| formula | space group | case | theory | result |
|---|---|---|---|---|
| Zn2MgSTeSe | C2 | - | PBEsol | directionally averaged hole effective mass (harmonic mean) 0.330 mₑ; modulus of rigidity (Hill average) 22.21 GPa; Young's modulus E in the Hill approximation 58.90 GPa; polycrystalline Poisson's ratio ν (Hill average) 0.326; aggregate compressional wave velocity VP 4.375 km s⁻¹ |
| RbNaLi2Se2 | P4mm | - | PET-OMat-S (machine-learned potential) | incompressibility 19 GPa |
| TiV2C2 (titanium vanadium carbide) | R-3m | - | OFR2 | heat of formation -0.8 eV per atom |
| BaAu3B2 (barium gold boride) | P6/mmm | - | PET-MAD-S 1.6 (machine-learned potential) | incompressibility 119 GPa |
| Sr2OPo | P4/nmm | - | r2SCAN | directionally averaged hole effective mass (harmonic mean) 0.622 mₑ |
| CaHgBr2 | R-3m | - | PBEsol | CBM effective mass 0.32 mₑ |
| ScPt2Si2 (scandium platinum silicide) | C2/m | - | HSE12 | density of electronic states g(E) within roughly 0.2 eV on either side of the Fermi level 0.224 states/eV per atom |
| SnGe8Si3 | P3m1 | - | HSE06 | theoretical minimum direct band gap 0.176 eV; modulus of rigidity (Hill average) 54.39 GPa; Young's modulus E in the Hill approximation 131.1 GPa; elastic constant C11 153.3 GPa; elastic constant C12 39.33 GPa; elastic constant C13 25.56 GPa |
| MoSSe | Cm | +0.75% biaxial strain parallel to (100) | GW (G0W0 from r2SCAN) | theoretical minimum direct band gap 1.922 eV |
| GeSiC2 | R3m | 10 GPa | r2SCAN | volumetric change -4.746 % |
| MgHf3C (magnesium hafnium carbide) | Pm-3m | - | r2SCAN | cell volume per atom 18 Å^3/atom |
| Ti2W2N3 (titanium tungsten nitride) | I4/mmm | - | PBEsol | elastic constant C33 772.6 GPa; elastic constant C44 138.6 GPa; polycrystalline Poisson's ratio ν (Hill average) 0.254; aggregate compressional wave velocity VP 7.187 km s⁻¹; aggregate shear-wave velocity VS 4.126 km s⁻¹; Debye characteristic temperature from elastic data 623.1 K |